DFT results

| Formula | Case | Theory | Remark | Result |
|---|---|---|---|---|
| Al2O3 on GaN(0001) | Ga atom (bonded to 2 N at 1.97 to 2.00 Å, 1 O at 2.19 Å and 1 Al at 2.52 Å; 2.1 Å from the defect's centre; 0.6 Å into the GaN from the interface at the Ga face (0001) of GaN) at an N vacancy (charge +1; 1.5 Å into the GaN from the interface at the Ga face (0001) of GaN) in a stack | PBEsol ΔSCF on HSE06 geometries | atoms' shifts narrowly missed their lab check; one small model of the interface; the glass has partly ordered; includes a wider rearrangement of the stack; atoms move off their sites | Ga 2p CLS vs. the same atom with the defect absent 0.17 eV; ΔEB^initial(Ga 2p) vs. the same atom without the defect 0.47 eV; Ga 2p ΔBE, final-state part (with defect minus without, same atom) -0.30 eV |
| a-InGaZnO (In:Ga:Zn = 3:2:1) | Ga atom (with a share of the trapped electrons; neighbours O at 1.88, 1.91 and 1.93 Å; nearest metal In at 2.96 Å; 1.59 Å from the defect) at an O vacancy (charge 0; the missing O was bonded to 3 In and 1 Ga; nearest metals Ga at 1.6 Å, In at 2.0 Å, In at 2.6 Å, In at 2.6 Å and In at 3.6 Å) | HSE06 ΔSCF on r2SCAN geometries | not checked against measurements; a learned potential made the glass | XPS chemical shift ΔEb of the Ga 2p level relative to its mean in the defect-free film -0.80 eV |
| a-InGaZnO (In:Ga:Zn = 1:2:1) | Ga atom (neighbours O at 1.89, 1.90, 1.93 and 2.25 Å; H at 1.62 Å; nearest metal Zn at 2.91 Å; 1.62 Å from the defect) at an O vacancy holding two H (charge 0; as two H on metals; the missing O was bonded to 2 Ga and 1 Zn; nearest metals Ga at 1.7 Å, Zn at 2.6 Å, Ga at 2.6 Å, Ga at 3.1 Å and Ga at 3.1 Å) | HSE06 ΔSCF on r2SCAN geometries | not checked against measurements; a learned potential made the glass; includes a lasting rearrangement of the glass | XPS chemical shift ΔEb of the Ga 2p level relative to its mean in the defect-free film -0.02 eV |
| a-Ga-Zn-O (cation ratio Ga:Zn = 2:1) | Ga atom (with a share of the trapped electrons; neighbours O at 1.86, 1.88 and 1.96 Å; nearest metal Ga at 2.46 Å; 1.48 Å from the defect) at an O vacancy (charge 0; the missing O was bonded to 3 Ga; nearest metals Ga at 1.5 Å, Ga at 1.9 Å, Ga at 2.2 Å, Ga at 3.1 Å and Zn at 3.4 Å) | LAK ΔSCF on r2SCAN geometries | not checked against measurements; a learned potential made the glass; includes a lasting rearrangement of the glass | XPS chemical shift ΔEb of the Ga 2p level relative to its mean in the defect-free film -0.40 eV |
| Si3N4 on the polar faces of GaN | Ga atom (bonded to 3 N at 1.96 to 2.09 Å and 1 Ga at 2.65 Å; 1.8 Å from the defect's centre; 6.2 Å into the GaN from the interface at the Ga face (0001) of GaN) at an N vacancy (charge -1; 6.0 Å into the GaN from the interface at the N face (000-1) of GaN) in a stack | HSE06 ΔSCF | atoms' shifts narrowly missed their lab check; one small model of the interface | Ga 2p BE shift (reference: mean line position inside defect-free GaN) -0.81 eV |
| amorphous In-Ga-Zn oxide (In:Ga:Zn = 2:3:1) | Ga atom (neighbours O at 1.87, 1.87 and 1.88 Å; H at 1.58 Å; nearest metal Ga at 3.04 Å; 1.58 Å from the defect) at an O vacancy holding one H (charge +1; as H on metal; the missing O was bonded to 2 Ga and 1 Zn; nearest metals Ga at 1.7 Å, Zn at 2.2 Å, Ga at 2.2 Å, Zn at 2.8 Å and Ga at 3.2 Å) | r2SCAN ΔSCF | not checked against measurements; a learned potential made the glass; includes a lasting rearrangement of the glass; without the cell's charged background, about 0.2 eV higher per unit of positive charge | XPS chemical shift ΔEb of the Ga 2p level relative to its mean in the defect-free film 0.20 eV |
| a-InGaZnO (In:Ga:Zn = 1:4:1) | Ga atom (neighbours O at 1.84, 1.87 and 1.93 Å; H at 1.58 Å; nearest metal In at 3.05 Å; 1.58 Å from the defect) at an O vacancy holding one H (charge +1; as H on metal; the missing O was bonded to 1 In, 2 Ga and 1 Zn; nearest metals Ga at 1.8 Å, In at 2.3 Å, Ga at 2.8 Å, Zn at 2.9 Å and Zn at 3.2 Å) | LAK ΔSCF on r2SCAN geometries | not checked against measurements; a learned potential made the glass; without the cell's charged background, about 0.2 eV higher per unit of positive charge | XPS chemical shift ΔEb of the Ga 2p level relative to its mean in the defect-free film 0.54 eV |
| amorphous InGaZnO4 capped with amorphous HfO2 | Ga atom (bonded to 3 O at 1.83 to 1.94 Å and 1 In at 2.64 Å; 2.3 Å from the defect's centre; 6.8 Å into the amorphous InGaZnO4 from the other interface) at an O vacancy with added 2 H (charge +2; 5.1 Å into the amorphous InGaZnO4 from the interface) in a stack | HSE06 ΔSCF | atoms' shifts narrowly missed their lab check; one small model of the interface; includes a wider rearrangement of the stack; the passivant doesn't stay bonded at the defect | Ga 2p BE shift (reference: mean peak position inside the amorphous InGaZnO4, defect absent) 0.17 eV |